DFT results

With B3LYP, we obtain for C15 HfCo2 (Fd-3m, #227) a spin contribution to the Hf magnetic moment of 0.17 μ_B and a spin contribution to the Co magnetic moment of 1.86 μ_B.